Relaxed structures from a DFT study of an ordered monolayer of the alcohol C18H38O (R-OH → RO* + H*, R = octadecyl, H* on a surface anion) on bare rutile TiO2(110)

They can include metastable forms, forms that only their symmetry keeps from distorting, and reference structures, such as a clean host or a free molecule. Many lattices were held, and may come from another functional. Learned potentials proposed many of the starting structures, and made any amorphous part.

A slab (36 C, 80 H, 28 O and 12 Ti atoms), relaxed in rev-vdW-DF2 with the first 18 atoms held:
156
Lattice="4.7614 3.4867 0 -3.8299 5.23 0 0 0 54" pbc="T T F"
H -3.136 5.734 1
H -0.756 7.477 1
H -0.01 4.998 1.433
H 2.371 6.741 1.433
O -1.346 6.812 1.391
O 1.035 8.555 1.391
O -1.915 2.615 2.001
O 0.466 4.358 2.001
Ti 0 0 3.27
Ti 2.381 1.743 3.27
O 0.441 1.895 3.27
Ti -0.725 3.487 3.27
O 2.821 3.639 3.27
O -1.89 5.078 3.27
Ti 1.656 5.23 3.27
O 0.491 6.821 3.27
O -1.915 2.615 4.538
O 0.466 4.358 4.538
O -3.809 5.223 5.299
O -1.436 6.961 5.299
Ti -2.654 6.071 6.461
O 0.042 2.458 6.564
O 2.416 4.2 6.563
Ti 0.474 4.347 6.565
O -1.456 4.503 6.567
O 0.921 6.242 6.566
Ti -0.349 7.759 6.63
Ti 2.848 6.088 6.652
O -3.812 5.22 7.836
O -1.421 6.97 7.884
O -1.896 2.614 8.571
O 0.476 4.36 8.58
Ti -3.824 5.225 9.624
Ti -0.691 3.474 9.811
O 0.43 1.855 9.959
O 2.868 3.643 9.951
O -1.927 5.06 10.001
Ti 1.596 5.17 10.023
O 0.532 6.857 9.975
Ti -1.435 6.952 10.145
O 0.436 4.346 11.133
O -1.895 2.588 11.178
O 2.487 1.846 11.96
H -1.865 3.055 12.08
H 4.007 3.214 12.348
H -0.609 4.347 12.701
C 3.199 2.657 12.874
H 2.503 3.423 13.276
O -1.253 3.88 13.298
H 0.223 2.391 13.461
H 0.725 6.373 13.57
C -0.034 7.053 14.001
C -0.507 2.929 14.097
H -0.832 6.412 14.417
H -1.247 2.193 14.456
H -3.347 5.028 14.682
H 0.958 4.294 14.89
C 0.596 7.903 15.107
C 0.161 3.627 15.269
H 3.67 3.38 15.503
H -0.591 4.283 15.743
H 1.508 2.029 15.871
H 1.918 6.371 15.871
C 0.735 2.68 16.32
C 1.137 7.052 16.26
H 0.328 6.395 16.634
H -0.064 2.002 16.679
H 2.135 4.107 17.149
H -2.25 5.035 17.069
C -3.053 4.365 17.432
C 1.323 3.444 17.506
H 0.923 8.517 17.84
H 0.547 4.118 17.919
H -1.721 2.813 18.144
H -1.187 7.116 18.226
C 1.854 2.552 18.625
C -2.508 3.477 18.554
H 1.448 6.289 18.906
H 1.044 1.884 18.977
H -1.133 4.922 19.396
H 3.214 4.016 19.456
C -1.944 4.253 19.744
C 2.407 3.345 19.808
H 1.614 4.011 20.203
H -2.729 4.92 20.152
H -0.624 2.692 20.461
H -0.103 7.028 20.543
C 2.935 2.464 20.938
C -1.412 3.358 20.865
H 2.539 6.174 21.214
H 2.126 1.794 21.288
H -0.041 4.808 21.708
H 4.292 3.929 21.771
C 3.484 3.257 22.122
C -0.853 4.139 22.056
H 2.691 3.923 22.516
H -1.641 4.808 22.456
H 0.464 2.585 22.789
H 0.973 6.937 22.856
C -0.326 3.253 23.185
C 0.183 7.606 23.252
H -1.137 2.584 23.535
H -0.626 6.937 23.604
H 1.04 4.709 24.022
H -3.216 5.582 24.08
C 0.228 4.042 24.372
C 0.737 8.399 24.434
H 3.776 3.838 24.828
H -0.562 4.713 24.765
H 1.54 2.488 25.112
H 2.057 6.853 25.174
C 0.752 3.161 25.506
C 1.266 7.521 25.567
H -0.061 2.496 25.858
H 0.457 6.852 25.92
H 2.121 4.617 26.337
H -2.133 5.497 26.397
C 1.309 3.952 26.689
C -2.945 4.831 26.75
H 0.094 0.271 27.139
H 0.521 4.623 27.084
H 2.623 2.399 27.43
H -1.634 3.279 27.495
C 1.835 3.071 27.823
C -2.422 3.953 27.886
H 1.023 2.406 28.177
H 1.525 6.776 28.238
H 3.202 4.531 28.648
H -1.047 5.402 28.722
C 2.389 3.867 29.003
C -1.868 4.745 29.07
H 1.6 4.543 29.389
H -2.653 5.424 29.456
H -0.582 3.175 29.815
H -0.128 7.553 29.77
C 2.911 3.001 30.149
C -1.363 3.856 30.206
H 2.098 2.341 30.511
H -2.188 3.201 30.546
H -0.476 0.974 30.95
H 0.024 5.281 31.064
C 3.46 3.822 31.315
C -0.805 4.628 31.401
H 2.675 4.518 31.665
H -1.584 5.31 31.795
H 0.464 3.039 32.136
H 0.914 7.511 32.175
C 3.947 2.975 32.489
C -0.307 3.725 32.533
H 3.128 2.368 32.909
H -1.138 3.081 32.876
H 4.35 3.603 33.3
H 1.104 5.141 33.411
C 0.259 4.503 33.72
H -0.506 5.163 34.162
H 0.62 3.829 34.511

A slab (36 C, 80 H, 28 O and 12 Ti atoms), relaxed in rev-vdW-DF2 with the first 18 atoms held:
156
Lattice="4.7614 3.4867 0 -3.8299 5.23 0 0 0 54" pbc="T T F"
H -3.136 5.734 1
H -0.756 7.477 1
H -0.01 4.998 1.433
H 2.371 6.741 1.433
O -1.346 6.812 1.391
O 1.035 8.555 1.391
O -1.915 2.615 2.001
O 0.466 4.358 2.001
Ti 0 0 3.27
Ti 2.381 1.743 3.27
O 0.441 1.895 3.27
Ti -0.725 3.487 3.27
O 2.821 3.639 3.27
O -1.89 5.078 3.27
Ti 1.656 5.23 3.27
O 0.491 6.821 3.27
O -1.915 2.615 4.538
O 0.466 4.358 4.538
O -3.79 5.195 5.326
O -1.411 6.939 5.318
O 0.063 2.433 6.525
O 2.435 4.17 6.523
Ti -2.584 6.079 6.518
Ti -0.231 7.803 6.514
O -1.46 4.495 6.607
O 0.929 6.245 6.608
Ti -1.874 2.573 6.662
Ti 0.503 4.322 6.674
O -0.015 0.035 7.86
O -1.436 6.971 7.907
O -1.826 2.505 8.548
O 0.548 4.268 8.553
Ti -3.785 5.192 9.656
O -1.89 5.009 9.826
Ti -1.39 6.92 9.82
O 0.56 6.815 9.88
Ti -0.671 3.433 9.985
Ti 1.721 5.176 9.985
O 0.521 1.81 10.082
O 2.892 3.56 10.061
O -1.894 2.614 11.109
O 0.448 4.403 11.116
H -0.43 5.716 11.865
O -1.096 6.463 11.944
H -2.853 5.349 12.271
H 3.248 5.46 12.686
C -2.162 6.013 12.834
H 1.106 1.682 13.121
H 1.6 4 13.299
O 3.409 5.03 13.56
H -1.057 4.367 13.697
C -1.619 5.258 14.037
C 2.143 4.585 14.067
H 1.504 5.455 14.329
H 1.276 7.715 14.358
H -0.912 5.905 14.587
H 2.961 2.839 14.995
C -2.77 4.828 14.953
H 0.5 0.495 15.266
C 2.405 3.743 15.298
H 0.459 2.785 15.421
H -1.804 3.119 15.868
H 3.082 4.31 15.964
C 1.153 3.351 16.072
C -2.344 4.028 16.186
H 0.609 4.263 16.379
H 0.497 6.563 16.472
H -1.622 4.621 16.78
H 2.009 1.596 17.001
C 1.229 7.138 17.073
C 1.5 2.527 17.311
H 0.7 8.059 17.383
H -0.44 1.621 17.591
H 2.242 3.084 17.917
H 2.104 5.395 18.016
C 0.304 2.183 18.188
C 1.594 6.328 18.318
H -0.204 3.115 18.499
H -0.352 5.426 18.592
H -2.429 3.405 18.92
H -2.645 5.668 19.113
C 0.39 5.984 19.196
C 0.678 1.37 19.424
H -0.117 6.918 19.503
H 3.498 3.957 19.709
H 1.424 1.932 20.02
H 1.25 4.232 20.131
C -0.517 1.028 20.308
C 0.745 5.167 20.439
H -1.022 1.961 20.62
H -1.202 4.269 20.715
H 1.489 5.723 21.042
H 1.285 7.994 21.233
C -0.458 4.825 21.317
C -0.15 0.212 21.544
H -0.962 5.759 21.627
H 2.665 2.805 21.82
H 0.596 0.769 22.144
H 0.404 3.072 22.249
C 3.411 3.359 22.423
C -0.099 4.006 22.558
H 2.908 4.294 22.733
H -2.046 3.108 22.839
H 0.646 4.562 23.16
H 0.441 6.835 23.35
C -1.3 3.665 23.439
H -1.805 4.599 23.749
C -0.06 7.77 23.66
H 1.82 1.652 23.93
H 0.686 8.324 24.263
H -0.443 1.91 24.373
C 2.565 2.205 24.534
C -0.942 2.848 24.681
H 2.064 3.143 24.84
H 1.868 5.451 24.968
H -0.192 3.402 25.279
H -0.422 5.677 25.471
C 2.619 6.004 25.565
C -0.914 6.62 25.776
H 2.122 6.944 25.872
H -2.871 5.749 26.058
H -0.162 7.17 26.375
H 3.457 4.245 26.508
C -2.12 6.302 26.655
C 2.972 5.191 26.811
H 1.218 2.017 26.953
H 1.01 4.334 27.098
H -1.033 2.253 27.404
H -1.282 4.551 27.607
C 1.765 4.883 27.694
C -1.77 5.497 27.904
H 1.278 5.833 27.987
H 1.037 8.111 28.213
H -1.014 6.052 28.493
H 2.57 3.123 28.669
C -2.972 5.193 28.795
C 2.09 4.078 28.953
H 0.362 0.911 29.075
H 0.11 3.26 29.187
H 2.839 4.624 29.559
H -2.154 3.449 29.786
C 0.854 3.797 29.805
C -2.618 4.415 30.062
H 0.379 4.758 30.072
H 0.174 7.087 30.416
H -1.844 4.968 30.629
H 1.572 2.015 30.847
C 0.949 7.643 30.977
C 1.127 2.997 31.077
H 4.316 3.378 31.254
H 0.198 2.821 31.645
H 1.829 3.527 31.742
H 1.788 5.902 31.986
C 1.327 6.87 32.239
H -2.706 3.949 32.843
H 0.449 6.668 32.874

A slab (36 C, 80 H, 28 O and 12 Ti atoms), relaxed in rev-vdW-DF2 with the first 18 atoms held:
156
Lattice="4.7614 3.4867 0 -3.8299 5.23 0 0 0 54" pbc="T T F"
H -3.136 5.734 1
H -0.756 7.477 1
H -0.01 4.998 1.433
H 2.371 6.741 1.433
O -1.346 6.812 1.391
O 1.035 8.555 1.391
O -1.915 2.615 2.001
O 0.466 4.358 2.001
Ti 0 0 3.27
Ti 2.381 1.743 3.27
O 0.441 1.895 3.27
Ti -0.725 3.487 3.27
O 2.821 3.639 3.27
O -1.89 5.078 3.27
Ti 1.656 5.23 3.27
O 0.491 6.821 3.27
O -1.915 2.615 4.538
O 0.466 4.358 4.538
O -3.809 5.207 5.303
O -1.422 6.958 5.304
O 0.04 2.446 6.55
Ti -0.263 7.805 6.463
Ti -1.893 2.599 6.563
O 2.436 4.199 6.555
O -1.451 4.499 6.579
Ti -2.715 6.012 6.618
O 0.926 6.242 6.584
Ti 0.486 4.337 6.681
O 2.386 1.75 7.838
O -3.792 5.228 7.895
O -1.874 2.6 8.571
O 0.517 4.309 8.573
Ti -1.434 6.965 9.622
O -1.823 5.105 9.946
Ti 1.758 5.227 9.875
O 0.463 6.783 9.948
O 0.506 1.881 10.013
Ti -0.728 3.434 9.982
O 2.828 3.587 9.981
Ti -3.787 5.173 10.078
O -1.91 2.613 11.099
O 0.486 4.377 11.209
H 0.243 5.05 11.927
O -3.705 5.135 11.927
H 1.45 1.448 12.369
H 0.586 7.05 12.668
C -2.867 5.809 12.859
O 0.347 6.201 13.134
H -2.061 5.119 13.174
H 1.876 4.805 13.325
H -0.525 1.862 13.713
C 1.514 5.71 13.845
H 2.319 6.462 13.782
C 0.147 1.055 14.052
H 4.264 3.707 14.386
H 1.632 2.391 14.903
C 1.008 1.533 15.22
H 0.259 4.788 15.327
C 1.186 5.392 15.294
H -2.112 5.963 15.508
H 1.995 4.739 15.676
H 0.197 7.225 15.912
H 1.962 7.248 16.071
H -0.514 2.754 16.164
C 1.066 6.61 16.21
C 0.163 1.919 16.434
H -0.495 1.068 16.699
H 1.647 3.161 17.406
C 0.985 2.311 17.66
C 0.956 6.228 17.686
H 1.657 1.472 17.932
H 1.793 5.548 17.942
H 0.029 5.644 17.85
H 0.13 8.091 18.428
H -2.862 4.527 18.454
H -0.548 3.516 18.602
C 0.983 7.419 18.643
C 0.128 2.679 18.87
H -0.53 1.826 19.127
H 1.611 3.922 19.832
C 0.956 3.068 20.093
C 0.95 7.004 20.113
H 1.798 6.321 20.315
H 0.031 6.415 20.307
H 1.637 2.232 20.353
H 3.989 3.631 20.899
H -2.833 5.282 20.894
H -0.562 4.268 21.063
C 1.011 8.178 21.089
C 0.118 3.432 21.318
H -0.534 2.577 21.585
H 1.617 4.677 22.254
C 0.97 3.819 22.526
C 0.994 7.745 22.554
H 1.844 7.059 22.741
H 1.658 2.985 22.769
H 0.076 7.154 22.751
H 1.045 0.788 23.336
H 4.038 4.362 23.361
C 0.132 0.194 23.538
H -0.529 5.017 23.529
C 0.155 4.178 23.767
H -0.494 3.323 24.041
H 1.673 5.413 24.686
C 1.026 4.558 24.964
C 1.064 8.471 25.001
H 1.714 3.719 25.194
H -2.845 4.299 25.176
H 0.149 7.88 25.206
H 1.121 1.515 25.772
H -0.646 1.599 25.822
C 0.212 0.919 25.986
H -0.45 5.759 25.995
C 0.231 4.914 26.219
H -0.42 4.062 26.496
H 1.77 6.134 27.125
C 0.233 0.476 27.447
C 1.122 5.28 27.405
H 1.808 4.437 27.62
H -2.741 5.021 27.61
H 4.083 3.37 27.662
H 1.238 2.227 28.222
H -0.529 2.325 28.276
C 0.324 1.637 28.436
H -0.334 6.481 28.467
C 0.346 5.631 28.674
H -0.305 4.78 28.954
H 1.9 6.839 29.57
C 0.344 1.187 29.895
C 1.255 5.984 29.852
H 1.941 5.136 30.048
H 4.186 4.091 30.109
H -2.64 5.72 30.052
H 1.371 2.922 30.678
H -0.394 3.039 30.737
C 0.452 2.341 30.891
H -0.189 7.173 30.945
C 0.498 6.324 31.135
H -0.146 5.469 31.419
H -2.713 4.054 32.018
C 0.469 1.881 32.347
C 1.421 6.675 32.303
H 1.315 1.182 32.502
H 2.121 5.836 32.476
H -0.449 1.297 32.555
H 1.491 3.61 33.14
H -0.271 3.722 33.2
C 0.575 3.026 33.352
H -0.045 7.817 33.446
C 0.667 6.988 33.594
H 0.09 6.114 33.939
H 1.353 7.281 34.406
C 0.591 2.547 34.803
H 1.434 1.858 34.981
H -0.337 2.005 35.049
H 0.689 3.387 35.508

A slab (36 C, 82 H, 41 O and 18 Ti atoms), relaxed in rev-vdW-DF2 with the first 27 atoms held:
177
Lattice="-8.5913 1.7433 0 1.4492 -6.9734 0 0 0 54" pbc="T T F"
H -6.449 -4.726 1
H -4.068 -2.983 1
H -1.687 -1.239 1
H -3.322 -5.462 1.433
H -0.941 -3.719 1.433
O -4.658 -3.648 1.391
O -2.277 -1.905 1.391
H -7.152 -0.232 1.433
O -8.488 1.582 1.391
O -0.466 -4.358 2.001
O -6.676 -0.872 2.001
O -4.296 0.872 2.001
O -5.202 -5.382 3.27
Ti -1.656 -5.23 3.27
O -2.821 -3.639 3.27
Ti -4.761 -3.487 3.27
Ti 0.725 -3.487 3.27
O -6.701 -3.335 3.27
O -0.441 -1.895 3.27
Ti -2.381 -1.743 3.27
O -4.321 -1.591 3.27
Ti -5.486 0 3.27
Ti 0 0 3.27
O -1.94 0.152 3.27
O -0.466 -4.358 4.538
O -6.676 -0.872 4.538
O -4.296 0.872 4.538
O -7.12 -5.227 5.295
O -4.727 -3.476 5.324
O -2.392 -1.76 5.309
Ti -1.201 -0.881 6.401
Ti -5.886 -4.32 6.535
O -0.018 -2.462 6.547
O -6.237 1.015 6.548
O -0.888 -6.259 6.564
Ti -0.456 -4.357 6.619
O -2.387 -4.196 6.574
O -7.107 -2.776 6.556
O -4.723 -1.031 6.594
Ti -6.675 -0.868 6.606
Ti -3.595 -2.651 6.658
Ti -4.286 0.866 6.678
O -8.577 1.724 7.831
O -4.765 -3.516 7.882
O -2.333 -1.734 7.877
O -2.859 -6.058 8.554
O -0.449 -4.343 8.566
O -6.706 -0.865 8.56
Ti -7.133 -5.231 9.607
Ti -2.407 -1.693 9.728
O -4.319 -1.592 9.823
Ti -1.599 -5.143 9.902
Ti -5.56 -0.052 9.875
O -1.897 0.171 9.908
O -5.219 -5.387 9.978
O -2.807 -3.602 9.955
Ti 0.721 -3.475 10.048
O -6.705 -3.391 10.006
O -0.456 -1.844 10.035
Ti -4.762 -3.505 10.094
O -0.475 -4.367 11.131
O -6.627 -0.887 11.119
O -4.243 0.808 11.17
H -3.756 0.11 11.679
O -2.805 -1.458 11.948
O -4.668 -3.396 11.95
H -3.486 -2.179 12.151
H -0.788 -1.359 12.377
H -6.613 -3.528 12.638
H -7.012 1.122 12.692
C -1.731 -1.471 12.935
C -5.582 -3.707 13.005
H -1.854 -3.595 12.968
C -5.445 -5.138 13.529
H -3.294 -5.364 13.583
H -1.86 -0.592 13.591
C -1.744 -2.775 13.699
H -5.393 -2.985 13.822
H 0.4 -2.956 13.803
H -6.304 -5.299 14.21
H -5.75 -0.626 14.153
C -4.145 -5.445 14.281
H -0.625 -5.148 14.413
H -2.623 -2.807 14.371
C -0.464 -3.006 14.491
C -5.603 0.142 14.938
H -3.988 -4.676 15.065
H -3.459 -0.165 15.069
C -0.489 -4.363 15.184
H -0.319 -2.204 15.241
H -6.941 -2.849 15.331
H -6.482 0.064 15.608
C -4.337 -0.178 15.743
H -1.377 -4.426 15.843
H -4.581 -2.333 15.765
H -0.901 0.167 15.9
C 0.767 -4.659 15.991
C -4.389 -1.517 16.488
H -4.158 0.634 16.476
H -2.246 -1.833 16.593
C 0.732 -6.025 16.665
H -5.721 -4.588 16.723
H -7.683 -2.13 16.76
H -5.257 -1.519 17.176
H -3.369 -3.993 17.279
C -3.116 -1.841 17.278
H -0.132 -6.074 17.355
C -6.579 -4.609 17.423
H 0.311 -1.525 17.392
C -3.168 -3.186 18.011
H -2.925 -1.033 18.011
H -1.026 -3.506 18.089
C -8.075 1.016 18.132
H -6.378 -3.811 18.165
H -5.938 0.69 18.177
H -4.029 -3.193 18.707
H -2.141 -5.669 18.774
C -1.888 -3.518 18.785
H -0.339 -0.744 18.835
H -7.056 -1.457 18.892
C -6.79 0.689 18.886
C -1.933 -4.866 19.509
H -1.687 -2.715 19.521
H -5.126 -5.475 19.612
H 0.209 -5.189 19.568
C -6.844 -0.647 19.619
H -4.706 -0.972 19.674
H -2.788 -4.878 20.212
C -0.647 -5.2 20.27
H -7.699 -0.646 20.322
H -2.346 -0.379 20.26
H -5.828 -3.118 20.384
C -5.561 -0.973 20.378
H -0.439 -4.398 21.006
C -2.14 0.425 20.994
H -7.141 -5.132 21.057
C -5.617 -2.309 21.111
H -5.35 -0.163 21.104
H -3.481 -2.643 21.168
H -2.997 0.413 21.696
H -6.474 -2.308 21.812
H -1.1 -2.055 21.766
C -0.856 0.096 21.758
H -4.612 -4.78 21.894
C -4.335 -2.636 21.873
H 0.803 -6.068 22.485
C -0.905 -1.244 22.495
C -4.393 -3.968 22.617
H -4.12 -1.822 22.593
H -7.356 0.188 22.582
H -2.257 -4.304 22.668
H -1.768 -1.251 23.187
H -5.246 -3.958 23.322
H 0.108 -3.712 23.287
C -8.219 0.181 23.275
C -3.109 -4.301 23.375
H -4.856 0.53 23.384
C 0.327 -2.903 24.011
H -6.129 -1.481 24.035
H -8.025 0.99 24.005
H -1.036 -5.999 24.107
C -3.165 -5.64 24.108
H -2.894 -3.494 24.102
H -0.518 -2.902 24.726
C -1.868 -5.991 24.836
H -4.003 -5.627 24.832
H -7.212 -3.656 24.793
C -6.968 -1.486 24.755
H -3.603 -1.183 24.87
C -7.003 -2.826 25.488
H -6.75 -0.677 25.475
H -1.627 -5.187 25.556
C -3.372 -0.359 25.566
H -6.042 -3.039 25.985
H -2.412 -0.593 26.055
H 0.801 -4.582 26.26
H -4.154 -0.358 26.343

A slab (36 C, 82 H, 41 O and 18 Ti atoms), relaxed in rev-vdW-DF2 with the first 27 atoms held:
177
Lattice="7.142 5.2301 0 -3.8299 5.23 0 0 0 54" pbc="T T F"
H -3.136 5.734 1
H -0.756 7.477 1
H 1.625 9.221 1
H -0.01 4.998 1.433
H 2.371 6.741 1.433
O -1.346 6.812 1.391
H 4.751 8.485 1.433
O 1.035 8.555 1.391
O 3.415 10.299 1.391
O -1.915 2.615 2.001
O 0.466 4.358 2.001
O 2.846 6.102 2.001
Ti 0 0 3.27
Ti 2.381 1.743 3.27
O 0.441 1.895 3.27
Ti -0.725 3.487 3.27
Ti 4.761 3.487 3.27
O 2.821 3.639 3.27
O -1.89 5.078 3.27
Ti 1.656 5.23 3.27
O 5.202 5.382 3.27
O 0.491 6.821 3.27
Ti 4.037 6.973 3.27
O 2.871 8.565 3.27
O -1.915 2.615 4.538
O 0.466 4.358 4.538
O 2.846 6.102 4.538
O -3.787 5.225 5.322
O -1.449 6.937 5.311
O 0.97 8.706 5.294
Ti -0.252 7.818 6.408
O 2.435 4.191 6.531
O 4.8 5.933 6.539
Ti 2.194 9.615 6.526
O 0.045 2.444 6.562
Ti -1.898 2.601 6.608
O -1.461 4.5 6.599
Ti 2.865 6.084 6.62
O 0.925 6.252 6.571
O 3.298 7.986 6.581
Ti 0.491 4.342 6.677
Ti -2.648 6.069 6.652
O 4.757 3.49 7.83
O 7.128 5.221 7.882
O -1.404 6.992 7.879
O 0.537 4.321 8.551
O 2.874 6.052 8.566
O 5.251 7.786 8.551
Ti 0.95 8.705 9.607
Ti -1.394 6.919 9.742
O -1.855 5.057 9.812
O 0.523 1.891 9.938
Ti -0.744 3.37 9.866
Ti 1.764 5.235 9.923
O 0.541 6.837 9.944
O 2.844 8.533 9.947
O 2.869 3.592 10.026
Ti -3.794 5.18 10.024
O 5.221 5.312 10.006
Ti 4.061 6.944 10.041
O -1.879 2.62 11.102
O 2.855 6.077 11.137
O 0.413 4.403 11.177
H -0.155 5.065 11.65
O -3.674 5.226 11.886
O -1.336 6.481 11.992
H -2.232 6.06 12.193
H 2.998 3.954 12.548
H 5.396 4.844 12.595
H 2.803 8.813 12.942
C 2.623 9.907 12.891
H 0.352 7.063 13.008
C -0.742 7.116 13.161
H 1.536 3.371 13.334
H -0.26 2.121 13.419
C 2.638 3.321 13.375
H -0.99 6.488 14.037
H 3.306 5.934 14.075
H 5.314 6.97 14.111
C 6.738 5.342 14.228
C -0.741 1.602 14.268
H -3.162 5.192 14.469
C 3.143 3.87 14.71
H 4.237 3.714 14.789
H 1.746 5.522 14.785
H -0.112 4.269 14.876
C 2.835 5.358 14.895
H 6.173 4.808 15.013
H 2.697 3.296 15.546
C -0.315 2.237 15.59
H -1.7 3.898 15.56
H 3.556 7.952 15.631
H 0.773 2.077 15.734
C -0.615 3.729 15.702
C 3.293 5.899 16.25
H 1.952 7.599 16.282
H -0.806 1.706 16.429
H 4.376 5.703 16.377
H 0.089 6.36 16.392
C 3.03 7.394 16.43
C -0.182 4.315 17.046
H -1.524 6.013 17.029
H 2.789 5.338 17.06
H 0.899 4.12 17.195
H -3.373 4.749 17.181
C -0.447 5.811 17.191
H 5.978 4.42 17.798
C 3.462 7.929 17.797
H 4.093 3.18 17.917
H -0.698 3.773 17.862
H 4.537 7.712 17.951
C 3.22 9.429 17.968
H 2.477 2.845 18.549
C -0.029 6.362 18.554
H 2.927 7.377 18.594
H 0.63 1.551 18.7
C 3.552 2.631 18.712
H 1.046 6.15 18.718
H 6.152 6.458 19.324
C 3.633 9.966 19.338
H 4.259 5.219 19.446
H -0.568 5.815 19.351
C 0.083 1.008 19.494
H -2.437 4.515 19.51
C 3.971 3.171 20.08
H 2.648 4.882 20.084
H 3.083 9.423 20.13
H 0.78 3.602 20.222
C 3.723 4.669 20.243
H 1.216 8.186 20.242
C 0.498 1.552 20.861
H 3.432 2.619 20.874
H -0.828 3.262 20.871
H 1.572 1.338 21.027
C 0.249 3.051 21.023
H 4.401 7.261 20.96
C 4.147 5.213 21.608
H 2.8 6.904 21.613
H -0.044 1.004 21.655
H 5.225 5.012 21.762
H 0.929 5.653 21.768
C 3.88 6.709 21.766
C 0.681 3.593 22.386
H 3.619 4.657 22.407
H -0.67 5.281 22.421
H 1.76 3.394 22.533
H -2.609 4.087 22.458
C 0.411 5.086 22.565
C 4.304 7.273 23.122
H 2.929 8.94 23.091
H 0.16 3.032 23.186
H 5.386 7.097 23.27
H 1.042 7.688 23.335
C 4.009 8.766 23.263
C 0.842 5.617 23.932
H -2.473 6.154 23.928
H 3.793 6.718 23.932
H -0.542 7.28 24.004
H 1.926 5.438 24.068
C 0.544 7.103 24.132
H -0.278 0.562 24.484
C -2.742 4.127 24.617
H 0.339 5.033 24.727
C -3.039 5.623 24.715
H -1.664 3.95 24.801
H 4.927 4.504 24.917
H 3.864 8.821 25.424
C 0.982 7.633 25.498
H 2.071 7.482 25.613
C 4.467 3.879 25.701
H 3.377 4.039 25.653
C 1.115 0.995 26.081
H 0.924 2.081 26.102
H -1.657 6.066 26.345
H 0.507 7.029 26.293
H 4.818 4.252 26.676
H 0.503 0.532 26.872
